Simulation summary

## MgPt in P213, No. 198, compare: structure
PBEsol against the same structure results
energy in PBEsol above the lower structure in its try's report: 162 meV per atom

## Y3GaGe2 in Cmcm, No. 63
PBE, from the Fermi surface results
mean plasma frequency: 2.95 eV